{"compound": "reaction Si2Cl6* → 2 SiCl3* on Ni-terminated δ-Ni2Si(100) (axes b < a < c) precovered with 13.4 Si per nm²", "system": "1.05 nm² of surface per periodic cell", "method": "rev-vdW-DF2", "remark": "this method missed its lab check on clean surfaces' barriers; the surface itself rearranges; a lower path, on which other bonds change too, may exist; only an estimate, as no saddle converged", "ETS − E(separately adsorbed products) [eV]": 2.43}
{"compound": "2H-MoSe₂ (P63/mmc) containing 2.0×10²¹ cm⁻³ substitutional Sb_Se defects (6.25% of Se sites)", "system": "periodically doped bulk layered solid, neutral dopants, cell held at the pristine r2SCAN+rVV10 size and shape, no spin-orbit interaction", "method": "LAK on r2SCAN+rVV10 geometries", "remark": "the same calculation in HSE06 missed its lab check", "calculated ΔEg (undoped host, same hole density, jellium background) [eV]": 0.002}
{"compound": "amorphous In-Ga-Zn oxide (In:Ga:Zn = 2:3:1)", "system": "O atom (bonded to 2 In and 1 Ga; to 1 In and 2 Ga without the defect; 2.04 Å from the defect) at an O vacancy (charge +2; the missing O was bonded to 4 In; nearest metals In at 2.0 Å, In at 2.3 Å, In at 2.3 Å, In at 2.4 Å and Ga at 3.8 Å)", "method": "r2SCAN", "remark": "not checked against measurements; a learned potential made the glass; includes a lasting rearrangement of the glass; without the cell's charged background, about 0.2 eV higher per unit of positive charge; with the core hole its sign may differ", "ΔEB(O 1s, initial state) with respect to the pristine-film O average [eV]": 0.33, "initial-state O 1s core-level binding energy shift relative to the same atom in the defect-free structure [eV]": 0.07}
{"compound": "gaseous BaH2", "system": "name: barium dihydride", "method": "G0W0@ωB97X-D3(BJ)//ωB97X-D3(BJ)", "electron binding energy of occupied level 1, numbered downward from the highest with degenerate levels taken together [eV]": 7.1}